When FeAgO₂ [Cmcm, No. 63] (+1% [100] uniaxial strain) is calculated with vdW-DF-C09, the max. atomic spin moment ms is 3.740 μB.